DFT results

crystal; system; theory; remark; result
the reaction HCOOH* → COOH* + H* on Ir(211) precovered with 1.6 acac per nm²; 1.82 nm² cell, acac: acetylacetonate; harmonic transition-state theory on RPBE//rev-vdW-DF2; "the layer has a lower arrangement that the search missed; counts from the reactant's rearranged layer; the top may be too high, as its layer is in a higher form than the reactant's; the search may have missed a lower arrangement of the layer"; log10 of the backward rate constant in site⁻¹ s⁻¹ at 300 °C and unit coverages -0.6
the reaction Al(dmap)I2* → AlI2* + dmap* on Al/Cu-terminated θ-CuAl2(101); dmap: 1-dimethylamino-2-propoxide; harmonic transition-state theory on RPBE//rev-vdW-DF2; an earlier saddle may be higher; "log10 of the backward rate constant in site⁻¹ s⁻¹ at 300 °C and unit coverages 7.0; log₁₀ of the surface reaction probability per collision from the gas phase at 300 °C -12.3"
SiH2I2(ads) → SiHI2(ads) + H(ads) on TiSi2(111) (C54 phase, Si termination, I precoverage 5.9 nm⁻²); slab cell with a surface area of 1.36 nm²; harmonic transition-state theory on RPBE//rev-vdW-DF2; "the surface itself rearranges; the layer rearranges into a higher form than its reference, and a lower one may exist; the layer has a lower arrangement that the search missed; only an estimate, as no saddle converged"; log10 of the backward rate constant in site⁻¹ s⁻¹ at 300 °C and unit coverages 4.4
the reaction HCOOH* → COOH* + H* on Rh(211) precovered with 9.4 CO per nm²; 1.07 nm² cell; harmonic transition-state theory on RPBE//rev-vdW-DF2; "the layer rearranges into a higher form than its reference, and a lower one may exist; the barrier may be too high, as the path starts above the reactants' lowest state"; log10 of the backward rate constant in site⁻¹ s⁻¹ at 300 °C and unit coverages 8.2
adsorbed SiH3Cl → adsorbed SiH3 + adsorbed Cl on Ni/Si-terminated NiSi(111) bearing 0.6 iPr-dad ligands per nm²; 1.54 nm² cell, iPr-dad: 1,4-diisopropyl-1,4-diazabutadiene; harmonic transition-state theory on RPBE//rev-vdW-DF2; "the saddle is mainly another motion than the bond's breaking; further bonds break past the saddle"; "log10 of the backward rate constant in site⁻¹ s⁻¹ at 300 °C and unit coverages -1.2; log10 of the reactive sticking probability at 300 °C, assuming no blocking by the layer -6.8"
step HCl* → Cl* + H* on the Si-terminated PtSi(011) surface, axes b < a < c, with a Pt precoverage of 7.6 nm⁻²; slab cell with a surface area of 1.58 nm²; harmonic transition-state theory on rev-vdW-DF2; "this method missed its lab check on clean surfaces' barriers; the surface itself rearranges; the layer rearranges into a lower form than its reference; the layer has a lower arrangement that the search missed; the saddle has no imaginary mode on a rigid slab"; log10 of the backward rate constant in site⁻¹ s⁻¹ at 300 °C and unit coverages -0.3
the reaction Al(CH3)3F* → Al(CH3)3* + F* on Al/Ru-terminated RuAl(110); -; harmonic transition-state theory on r²SCAN+rVV10//rev-vdW-DF2; "the same calculation in rev-vdW-DF2 missed its lab check on barriers; only an estimate, as no saddle converged; the slab's lower magnetic state isn't used"; log10 of the backward rate constant in site⁻¹ s⁻¹ at 300 °C and unit coverages 9.2
the reaction SiHI3* → SiHI2* + I* on Ni-terminated δ-Ni2Si(100) (axes b < a < c) precovered with 2.9 PF3 per nm²; 1.05 nm² cell; harmonic transition-state theory on r²SCAN+rVV10//rev-vdW-DF2; "the same calculation in rev-vdW-DF2 missed its lab check on clean surfaces' barriers; the layer rearranges into a higher form than its reference, and a lower one may exist"; "log10 of the backward rate constant in site⁻¹ s⁻¹ at 300 °C and unit coverages 0.7; log10 of the reactive sticking probability at 300 °C, assuming no blocking by the layer 0.0"
the reaction Ru(dmpd)2* → Ru(CH3C(CH2)CC(CH2)CH3)(dmpd)* + H* on Ru(10-11); dmpd: 2,4-dimethylpentadienyl; harmonic transition-state theory on r²SCAN+rVV10//rev-vdW-DF2; "the same calculation in rev-vdW-DF2 missed its lab check on barriers; close to its periodic image, so may depend on the cell's size; the barrier may be far too high, as the path may not begin at the reactant's lowest pose"; log10 of the backward rate constant in site⁻¹ s⁻¹ at 300 °C and unit coverages -27.9
HCHO* dissociation to HCO* + H* on O/Mo(110) with 10.7 O atoms/nm²; slab cell with a surface area of 1.12 nm²; harmonic transition-state theory on rev-vdW-DF2; "this method missed its lab check on clean surfaces' barriers; the layer rearranges into a lower form than its reference; the layer has a lower arrangement that the search missed"; log10 of the backward rate constant in site⁻¹ s⁻¹ at 300 °C and unit coverages 4.1
the reaction cyclo[C(CHCH3)CHCHCHCH]* → cyclo[C(CCH3)CHCHCHCH]* + H* on Co/Si-terminated CoSi2(110); -; harmonic transition-state theory on optB88-vdW//rev-vdW-DF2; "the same calculation in rev-vdW-DF2 missed its lab check on barriers; the surface itself rearranges"; log10 of the backward rate constant in site⁻¹ s⁻¹ at 300 °C and unit coverages 3.1
SiH2I2* → SiHI2* + H* on O-precovered, Si-terminated tetragonal WSi2(112) (12.9 O/nm²); slab cell with a surface area of 1.24 nm²; harmonic transition-state theory on r²SCAN+rVV10//rev-vdW-DF2; "the same calculation in rev-vdW-DF2 missed its lab check on clean surfaces' barriers; the surface itself rearranges; may include a further rebuilding of the surface"; "log10 of the backward rate constant in site⁻¹ s⁻¹ at 300 °C and unit coverages -1.5; log10 of the reactive sticking probability at 300 °C, assuming no blocking by the layer -8.3"
adsorbed Si3H8 → adsorbed SiH3SiHSiH3 + adsorbed H on Co/Si-terminated CoSi(100) bearing 0.6 iPr-dad ligands per nm²; 1.56 nm² cell, iPr-dad: 1,4-diisopropyl-1,4-diazabutadiene; harmonic transition-state theory on rev-vdW-DF2; this method missed its lab check on clean surfaces' barriers; "log10 of the backward rate constant in site⁻¹ s⁻¹ at 300 °C and unit coverages 5.0; log10 of the reactive sticking probability at 300 °C, assuming no blocking by the layer 0.0"
elementary step SiCl3N(C(CH3)(NCH3))(CH3)* → Cl* + SiCl2N(C(CH3)(NCH3))(CH3)* on Sc/Si-terminated ScSi(010), axis setting c < a < b; -; harmonic transition-state theory on optB88-vdW//rev-vdW-DF2; "the same calculation in rev-vdW-DF2 missed its lab check on barriers; no saddle, as the path falls straight to the products; a reactant or product has no intact minimum"; log10 of the backward rate constant in site⁻¹ s⁻¹ at 300 °C and unit coverages -9.2
reaction Zr(CH3)* + H* → Zr* + CH4* on Al-terminated D023-ZrAl3(110); -; harmonic transition-state theory on RPBE//rev-vdW-DF2; "the saddle is only one stage's, and another may be higher; DFT didn't follow the whole path"; log10 of the backward rate constant in site⁻¹ s⁻¹ at 300 °C and unit coverages 8.2
elementary step SiH2I2* → SiH2I* + I* on the Si termination of Mo3Si(110) at 8.9 nm⁻² Cl precoverage; slab cell with a surface area of 1.35 nm²; harmonic transition-state theory on optB88-vdW//rev-vdW-DF2; "the same calculation in rev-vdW-DF2 missed its lab check on clean surfaces' barriers; the layer rearranges into a higher form than its reference, and a lower one may exist"; "log10 of the backward rate constant in site⁻¹ s⁻¹ at 300 °C and unit coverages 0.1; log10 of the reactive sticking probability at 300 °C, assuming no blocking by the layer -28.7"
the reaction Si3H8* → SiH3SiH2* + SiH3* on Si-terminated NbSi2(10-12) precovered with 6.5 Br per nm²; 1.53 nm² cell; harmonic transition-state theory on RPBE//rev-vdW-DF2; "the surface itself rearranges; the layer rearranges into a higher form than its reference, and a lower one may exist; an adsorbed state may be short-lived; only an estimate, as no saddle converged"; log10 of the backward rate constant in site⁻¹ s⁻¹ at 300 °C and unit coverages -12.8
surface reaction AlH(CH3)2(ads) → Al(CH3)2(ads) + H(ads) on Al/Sc-terminated Al3Sc(111) initially covered with 5.2 I adatoms per nm²; slab cell with a surface area of 1.16 nm²; harmonic transition-state theory on r²SCAN+rVV10//rev-vdW-DF2; "the same calculation in rev-vdW-DF2 missed its lab check on clean surfaces' barriers; the layer rearranges into a higher form than its reference, and a lower one may exist"; log10 of the backward rate constant in site⁻¹ s⁻¹ at 300 °C and unit coverages 9.2
Si3H8* dissociation to SiH3SiHSiH3* + H* on the (112) face of Si-terminated tetragonal MoSi2 carrying 1.8 C6H6 per nm²; slab cell with a surface area of 1.65 nm²; harmonic transition-state theory on optB88-vdW//rev-vdW-DF2; "the same calculation in rev-vdW-DF2 missed its lab check on clean surfaces' barriers; an adsorbed state may be short-lived"; log10 of the backward rate constant in site⁻¹ s⁻¹ at 300 °C and unit coverages -0.1
the reaction Ta(cyclo[CCHCHCHCH])(Cp)* → Ta(Cp)* + cyclo[CCHCHCHCH]* on N-terminated ε-TaN(10-11); -; harmonic transition-state theory on r²SCAN+rVV10//rev-vdW-DF2; "the same calculation in rev-vdW-DF2 missed its lab check on barriers; a much lower path may exist"; log10 of the backward rate constant in site⁻¹ s⁻¹ at 300 °C and unit coverages 0.3